crystal & symmetry & system & theory & remark & magnetic moment per atom [μB per atom] \\
\hline
BiFeS3 & R3m & at 2 GPa & revPBE & doubtful & 0.54 \\
orthorhombic Y$_{3}$Fe$_{3}$Sb$_{4}$ & Fdd2 & - & DFT (PBE) & - & 0.00 \\